{"formula": "Al5GaSb3As3", "sg": "P3m1", "xc": "WC", "remark": "doubtful: it includes the strain energy of another functional's geometry", "formation energy [eV/atom]": -0.23}
{"formula": "VAs2", "sg": "P6422", "xc": "PET-OMat-S (machine-learned potential)", "formation energy [eV/atom]": -0.02}
{"formula": "VW3Hf2C6", "sg": "P3m1", "xc": "DFT-HSE06", "formation energy [eV/atom]": -0.32}
{"formula": "PdNbGe", "sg": "I4/mmm", "xc": "DFT-PBEsol", "formation energy [eV/atom]": -0.48}
{"formula": "SnGa2Al2As2Se", "sg": "C2", "xc": "TM", "formation energy [eV/atom]": -0.24}
{"formula": "Hg3MgSe3Te", "sg": "P3m1", "xc": "AM05", "formation energy [eV/atom]": -0.49}
{"formula": "LiNa5Cl3Br3", "sg": "P1", "xc": "DFT-r2SCAN", "formation energy [eV/atom]": -1.89}
{"formula": "NaKC2N2", "sg": "Pmc21", "xc": "DFT (LDA)", "remark": "doubtful: it includes the strain energy of another functional's geometry", "formation energy [eV/atom]": -0.12}
{"formula": "ZnAg2Pt2", "sg": "I4/mmm", "xc": "vdW-DF3-opt1", "formation energy [eV/atom]": -0.24}
{"formula": "CaRbSbCl6", "sg": "P312", "xc": "MACE-MPA-0+D3(BJ) (machine-learned potential)", "formation energy [eV/atom]": -1.87}
{"formula": "Zn2SeTe", "sg": "P3m1", "xc": "DFT (LDA)", "remark": "doubtful: it includes the strain energy of another functional's geometry", "formation energy [eV/atom]": -0.47}
{"formula": "TaNb3C2N2", "sg": "P-6m2", "xc": "RPA@r2SCAN", "formation energy [eV/atom]": -0.90}
{"formula": "K2SeCl4", "sg": "I4/mmm", "xc": "WC", "formation energy [eV/atom]": -1.30}
{"formula": "ZrRhAs", "sg": "F-43m", "xc": "mBEEF", "formation energy [eV/atom]": -1.20}
{"formula": "Ti3CuRh2", "sg": "Cmmm", "xc": "DFT (LDA)", "remark": "doubtful: it includes the strain energy of another functional's geometry", "formation energy [eV/atom]": -0.52}
{"formula": "IrSrNaH6", "sg": "F-43m", "xc": "RPA@r2SCAN", "formation energy [eV/atom]": -0.57}
{"formula": "BaMg6Al2", "sg": "P4/mmm", "xc": "DFT-r2SCAN", "formation energy [eV/atom]": -0.09}
{"formula": "Zn4Mg3Te7", "sg": "R3m", "xc": "DFT-HSE06", "formation energy [eV/atom]": -0.79}
{"formula": "IrRuLa4", "sg": "Cmmm", "xc": "PET-OMat-S (machine-learned potential)", "formation energy [eV/atom]": -0.43}
{"formula": "AlNaTe2", "sg": "I-42d", "xc": "PET-MAD-S 1.6 (machine-learned potential)", "formation energy [eV/atom]": -0.85}
{"formula": "CdNi6Ta", "sg": "P4/mmm", "xc": "DFT-r2SCAN", "formation energy [eV/atom]": -0.14}
{"formula": "Ga4AlBSb6", "sg": "P3m1", "xc": "WC", "remark": "doubtful: it includes the strain energy of another functional's geometry", "formation energy [eV/atom]": 0.04}
{"formula": "Ta2W2Ru", "sg": "C2/m", "xc": "DFT-HSE06", "formation energy [eV/atom]": -0.10}
{"formula": "CdSrCs2Cl6", "sg": "Fm-3m", "xc": "PBEsol+D3", "formation energy [eV/atom]": -2.24}